| compound | space group | theory | volume [Å³ per atom] |
|---|---|---|---|
| orthorhombic Ga$_3$BO$_6$ | #33 | r2SCAN | 9.5 |
| trigonal Ge$_2$(BO$_3$)Br | #150 | r2SCAN+rVV10 | 16.5 |
| orthorhombic GdCo$_2$RhB$_2$ | #65 | r2SCAN | 11.6 |
| tetragonal CaLu$_2$C$_6$ | #139 | r2SCAN | 13.4 |